With r²SCAN+rVV10, we obtain for amorphous 81.7SiO₂-13.6MgO-4.7Al₂O₃ (mol%) (remark: a learned potential made the glass) a material density of 2.448 g/cm^3, a Young's modulus of 80.3 GPa, an average coordination number of the cations of 4.10, a bond length (mean) of 1.693 Å and a formation energy E_f of -2.97 eV/atom. Calculations on amorphous In55Al29Zn16 oxide with r²SCAN+rVV10 (remark: a learned potential made the glass) yield a material density of 5.631 g/cm^3, a Young's modulus of 102 GPa, an average coordination number of the cations of 4.96, a bond length (mean) of 2.039 Å and a formation energy E_f of -2.16 eV/atom.